First-principles data

PBEsol predicts that a nanosheet of InGa2TeSe2 (+2% in-plane uniaxial strain perpendicular to the shortest lattice vector) has an electron effective mass m* of 0.15 m_0.

AK13 gives high-temperature hexagonal BaAl2O4 (uniaxial [0001] strain of -1.2%) an electron effective mass m* of 0.57 m_0.

r2SCAN predicts that ordered PbCdS1.5Te0.5 (Amm2) has an electron effective mass m* of 0.40 m_0.

HSE06 gives cubic SrSnO3 an electron effective mass m* of 0.23 m_0.

mBJ predicts that orthorhombic ZnSiN2 (Pna21) (+1.5% shear strain between [001] and [100]) has an electron effective mass m* of 0.37 m_0.

LDA predicts that BeCdSi2As4 (I-4) has an electron effective mass m* of 0.24 m_0.

HSE06 predicts that ordered AlAs0.75Sb0.25 (R3m) (uniaxial [0001] strain of -2%) has an electron effective mass m* of 0.32 m_0.

PBEsol predicts that MgCdZn4O6 (P3) has an electron effective mass m* of 0.16 m_0.

HSE06+D3 gives CF4 phase II an electron effective mass m* of 0.67 m_0.

HSE06+D3 gives C10H10O4S2 (P-1) (at 8 GPa) an electron effective mass m* of 1.14 m_0.

LDA gives C28H16N2 (C2/c) (remark: doubtful) an electron effective mass m* of 4.30 m_0.

MGGAC gives PbTiO3 (Amm2) an electron effective mass m* of 0.88 m_0.

HSE06 predicts that Ca3GeO5 (P-43m) (on the lattice of Sr3GeO5) has an electron effective mass m* of 0.40 m_0.

r2SCAN+D4 predicts that H3PO4 (Cm) (1 GPa) has an electron effective mass m* of 0.49 m_0.

rev-vdW-DF2 predicts that CSe2 (P4_2/mnm) (6 GPa) has an electron effective mass m* of 0.47 m_0.

PBEsol+SOC predicts that ordered Mg0.25Zn0.75Se (P-43m) has an electron effective mass m* of 0.11 m_0.

AM05 gives Pb2HfSnO6 (Fm-3m) an electron effective mass m* of 0.28 m_0.

PBEsol gives CsTaBr6 (C2/m) an electron effective mass m* of 1.22 m_0.

TM predicts that Sr3SiSe (Imma) has an electron effective mass m* of 0.19 m_0.

r2SCAN+D3(BJ) gives MgSn3O4 (I4mm) (+2.4% shear deformation between [110] and [001]) an electron effective mass m* of 0.46 m_0.

r2SCAN predicts that KHF2 (P63/mmc) has an electron effective mass m* of 0.65 m_0.

PBEsol gives ordered Ga0.25Al0.75P (P-43m) an electron effective mass m* of 0.41 m_0.

mBEEF predicts that Mg2TaN3 (C2/c) has an electron effective mass m* of 0.64 m_0.

PBEsol gives Bi2S3O10 (C2/c) an electron effective mass m* of 1.32 m_0.

HSE06 predicts that Rb2CaMgSb2 (P-4m2) (on the lattice of Rb2CaMgBi2) has an electron effective mass m* of 0.17 m_0.

PBEsol gives ordered CdAl1.5Ga0.5Se4 (C2) an electron effective mass m* of 0.17 m_0.

r2SCAN predicts that theta-Al2O3 (+1.12% shear deformation between [100] and [010]) (remark: doubtful: the differences between the cells may be largely numerical noise or rounding) has an electron effective mass m* of 0.39 m_0.

r2SCAN predicts that La2Sc3LuO9 (P3m1) has an electron effective mass m* of 1.63 m_0.

rVV10 gives C2H6Zn (P2_1/c) (at the lattice parameters of C2H6Cd) an electron effective mass m* of 0.62 m_0.

r2SCAN+D3(BJ) predicts that C7H4BrNS (P21) (at 3 GPa) has an electron effective mass m* of 1.54 m_0.

vdW-DF2 predicts that Y2CBrCl (Cm) (atomic ordering with Cm symmetry) (remark: doubtful) has an electron effective mass m* of 0.56 m_0.

PBEsol gives RaMgSbH (P3m1) (at the lattice parameters of RaMgAsH) an electron effective mass m* of 0.26 m_0.